Calculated properties

| formula | space group | case | method | remark | calculated band gap [eV] | measured |
|---|---|---|---|---|---|---|
| Pb4MgSe3Te2 | R-3m | - | HSE06 | - | 0.81 | - |
| MnPt3Ni12 | P4/mmm | - | PBEsol+DMFT | - | 0.00 | - |
| Y2TaN3O | Immm | pressure: 5 GPa | HSE06 | - | 1.16 | - |
| cubic BaTiO3 | Pm-3m | - | M08-SO | - | 6.33 | band gap = 3.41 eV (thermal gap from high-temperature equilibrium conductivity (above 600 C), conductivity minimum vs PO2) |
| Zn7Se5Te2 | R3m | - | r2SCAN | - | 1.02 | - |
| LiIn2Te3I | Cm | - | HSE06 | - | 1.99 | - |
| CsH5P2O8 | P-1 | - | mBEEF | - | 6.52 | - |
| TlAlW2O8 | P-3m1 | - | r2SCAN | - | 5.04 | - |
| Sr2Ir4CuSb3 | P-4m2 | - | r2SCAN | - | 0.00 | - |
| Zr3NO | R-3 | - | MS0 | - | 0.00 | - |
| Sr2Pd4As3 | I-4m2 | at 6 GPa | r2SCAN+rVV10 | - | 0.00 | - |
| V3Ag2 | I4/mmm | - | HSE06 | - | 0.00 | - |
| Hf7AlC2N2 | Pmm2 | pressure: 8 GPa | r2SCAN | - | 0.00 | - |
| C10H15N3S8 | P1 | - | optB88-vdW | - | 1.50 | - |
| USb2 | Pnma | - | PBEsol | - | 0.00 | USb2 (P4/nmm): band gap = 0 eV (a metal, no gap) |
| rutile-type ZrO2 | P42/mnm | - | PBEsol | - | 3.57 | ZrO2 (phase not stated): band gap = 5.8 eV (gate oxide) |
| Bi2Ge3O9 | P63/m | (11-20)-plane biaxial strain: -1.2% | r2SCAN0 | - | 5.49 | - |
| La3LuSc2O9 | P3m1 | (0001)-plane biaxial strain: -3% | B3PW91 | - | 4.93 | - |
| Ca2LaAsO6 | P21/c | on the lattice of Ca2LaSbO6 | HSE06 | - | 4.56 | - |
| KPrS2 | R-3m | (0001)-plane biaxial strain: +1.6% | HSE06 | doubtful: the run may have ended in a false, metastable or unconverged electronic or spin state | 0.00 | - |
| Ge3Cl8 | F-43c | pressure: 6 GPa | r2SCAN+D3(BJ) | - | 4.20 | - |
| CdHgSSe | P3m1 | - | HSE06 | - | 0.76 | - |
| NOCl | Pnma | - | evGW0@r2SCAN | - | 3.58 | - |
| ScGeBiTe4 | - | two-dimensional structure, +1.5% equibiaxial in-plane strain | GW (G0W0@PBEsol) | doubtful: the step to a band edge, which was taken from another method's bands, may not hold here | 1.28 | - |
| FePt2 | I41/amd | no spin | HSE12s | - | 0.00 | - |
| Ga7P2Bi2Sb3 | R3m | pressure: 8 GPa | PBEsol | - | 0.00 | - |
| C8H6Te2 | P21/c | - | PBEsol+D3(BJ) | - | 1.92 | - |
| GaAl2PAs2 | Imm2 | -2% biaxial strain in the (100) plane | GW (G0W0@PBEsol) | - | 1.73 | - |
| HfTi2N2 | Immm | - | PBEsol | - | 0.00 | - |
| Li2HgSnS2Te2 | C2 | sheared by +5.4% between the [010] and [001] axes | HSE06 | - | 1.86 | - |
| TiNb3W3Al | R3 | - | LDA | - | 0.00 | - |
| CoI3 | C2/m | -0.8% uniaxial strain along [010] | SCAN0 | - | 2.50 | - |